Computed values

Within LC-ωPBE-D3(BJ)/SMD//B3LYP-D4, the aqueous cleavage of the Si-Si bond of SiH(OH)-SiH2 in the ring SiH(OH)(SiH2)4 (a cluster model of amorphous silicon) by OH⁻ (extra explicit H2O: 3, etchant: 1 mol/L, pathway: direct, no adduct) (remark: this method missed its lab check; the change with temperature is unreliable; a lower path may exist) is found to have a log₁₀(k_TST/s⁻¹) per bond (80 °C, [etchant] = 1 M) of 1.1.

the Σ27 (115)[1-10] symmetric tilt grain boundary in fcc Ir was studied in PBEsol (remark: the same calculation in r2SCAN missed its lab check), where its grain boundary energy equals 1.795 J m-2.

wurtzite GaN with Mg on 16.7% of the cation sites and Nb on 8.33% of the cation sites (stress-free, one quasi-random Ga36Mg8Nb4N48 cell, single domain) was studied in PBEsol (remark: not checked against measurements), where its elastic stiffness coefficient c11 (Voigt notation) equals 289 GPa, its elastic stiffness coefficient c12 (Voigt notation) equals 122 GPa, its elastic stiffness coefficient c13 (Voigt notation) equals 98 GPa, its elastic stiffness coefficient c33 (Voigt notation) equals 291 GPa and its elastic stiffness coefficient c44 (Voigt notation) equals 76 GPa.

Within r²SCAN+rVV10, a full inhibitor layer of aniline (bound by aniline → C6H6N* + H*) on Al2O3 (amorphous, bare surface) (supercell area 1.11 nm², surface density 2.7 molecules per nm²) (remark: this method missed its lab check on layers' densities and losses; one patch of a glass that a learned potential made) is found to have a mean reaction energy, ΔE_rxn, per molecule of -1.53 eV and a reaction energy of putting back the most weakly held molecule of -1.33 eV.

The etch step HF(g) → HF (on 1 Ni) (HF splitting its H-F bond, starting over Ni and O) on bare NiO(100) (1.38 nm² cell) was studied in HSE06-D3(BJ)//r²SCAN+rVV10 (remark: not checked against measurements; no Hubbard U), where its energy of reaction ΔE_r for the same dissociation to the most energetically favorable product found (referenced to separated reactants, bonding not necessarily as written) equals -0.65 eV.

Within r²SCAN+rVV10 with HSE06 band edges + a hydrogenic model with r²SCAN's band mass, La(Ge) in triclinic ordered GeSe0.75S0.25 [P-1] (an ordered alloy, on the 2i site with 1 S + 2 Se neighbours at a mean 2.53 Å, in the growth that favours it most, with chemical potentials relative to the elements of -5.67 eV for La and 0 eV for Ge) (remark: not converged with the cell's size; not checked against measurements) is found to have a defect formation energy at the valence band maximum (q = 0) of 2.01 eV.

Within r²SCAN, B(Si) in alpha-quartz SiO2 (charge -1, atom: Si with 4 O at 1.58 to 1.64 Å, 2.9 Å from the defect) is found to have a ground-state Bader charge of Si of 3.23 e and a shift in the QTAIM atomic charge of Si from its value in the defect-free crystal of 0.00 e.

The initial uptake of Mo(CO)6 after the inhibitor butylphosphonic acid (100 Pa; a full layer wherever it stays) on bare Mo(110) versus amorphous SiO2 with 4.1 OH per nm² (precursor at 10 Pa) was studied in transition-state theory on r²SCAN+rVV10 (no better than guessing on published processes) (remark: this method missed its lab check on sticking probabilities; first steps on ideal surfaces, not a film's selectivity; one patch of a glass that a learned potential made; the slab has a lower form; this approach missed its lab check on selectivity; uptake on Mo(110) may be too low; uptake on SiO2 may be too high), where its orders of magnitude by which uptake on Mo(110) is faster than on SiO2 at 150 °C equals -65.3, its orders of magnitude by which uptake on Mo(110) is faster than on SiO2 at 250 °C equals -53.6 and its orders of magnitude by which uptake on Mo(110) is faster than on SiO2 at 350 °C equals -45.7.

Bis(ethylcyclopentadienyl)ruthenium adsorbed on a full inhibitor layer of acetic acid (bound by AcOH + OH* → C2H3O2* + H2O; 3.4 per nm²) on amorphous WO3 surface bearing 4.1 OH groups per square nanometer, a model of the native oxide on W metal (lateral cell area: 1.46 nm²) was studied in optB88-vdW//r²SCAN+rVV10 (remark: not checked against measurements; may be too low, as electrons probably enter the slab's coarsely sampled conduction band; one patch of a glass that a learned potential made), where its energy of molecular adsorption, with negative values meaning bound equals -1.18 eV.

N at the Σ5 (210)[001] symmetric tilt grain boundary in fcc Cu (interstitially segregated, 1.17 solute atoms per square nanometre) was studied in PBEsol + Landauer transport (remark: the same calculation in r2SCAN missed its lab check on pure metals' clean boundaries), where its RA_doped − RA_clean equals 0.185 fΩ m², its areal resistance equals 0.325 fΩ m², its average probability of electron reflection equals 27.3 % and its Landauer conductance per unit cross-sectional area equals 0.8425 ×10¹⁵ S/m².

Within ωB97X-D3(BJ), gaseous OsO2Cl⁺ (singlet, cation of: chlorodioxoosmium) is found to have an Os–O interatomic distance (central atom to ligand) of 1.647 Å, an Os–Cl separation of 2.122 Å, a Cl–Os–O valence angle of 122 ° and an O–Os–O angle of 115 °.

Within one-shot HSE06 on r²SCAN+rVV10 orbitals and geometries, an antipolar Pbca ZrO2 (010) slab in vacuum (6 cation layers) (reference cell for hkl: 10.1 × 5.3 × 5.1 Å, adsorbate loading per face: 2 H2O per 51 Å²) (remark: not checked against measurements) is found to have an E_rel w.r.t. monoclinic P21/c bulk and H2O(g) at 0 K of 155.6 meV per cation and a relative energy of the parent bulk polymorph, referenced to bulk monoclinic P21/c of 54.5 meV per cation.

the reaction HfBr2(g) → HfBr(g) + Br(g) was studied in r²SCAN-D4//ωB97X-D3(BJ) (remark: not checked against measurements; includes a large, rough spin-orbit shift), where its bond dissociation energy at 0 K equals 4.78 eV.

Within BEEF-vdW on rev-vdW-DF2 geometries, an ordered monolayer of the thiol C11H24S (R-SH → RS* + ½ H2, R = undecyl) on pristine Ru(0001) (surface density 3.97 molecules per nm², 1 in each cell) (remark: not checked against measurements) is found to have a reaction energy per molecule relative to the uncoated surface and gas-phase molecules (negative = favorable) of -2.44 eV and a substrate work function before coating of 5.23 eV.

Fe-substituted polar orthorhombic HfO2 with Fe on 6.25% of cation sites and 1.56% of the O sites vacant to compensate it (fully relaxed, single Hf30Fe2O63 SQS) was studied in PBEsol (remark: not checked against measurements), where its Hill bulk modulus, B_H equals 194 GPa and its shear modulus (Voigt–Reuss–Hill average) equals 100 GPa.

An H atom (neighbours Zn at 1.63 Å (which has 2 O), Zn at 1.65 Å (4 O); nearest O at 2.68 and 2.74 Å) at an O vacancy holding two H (charge 0; as two H on metals; the missing O was bonded to 1 Ga and 2 Zn; nearest metals Zn at 1.5 Å, Zn at 2.7 Å, Zn at 2.8 Å, Zn at 3.5 Å and Ga at 3.5 Å) in non-crystalline InGaZnO4 was studied in HSE06 on r²SCAN geometries (remark: such values missed their lab check, which had only other elements; a learned potential made the glass; the structure isn't a minimum in HSE06; includes a lasting rearrangement of the glass), where its nuclear quadrupole coupling constant C_Q of ²H equals 0.105 MHz and its η_Q equals 0.02.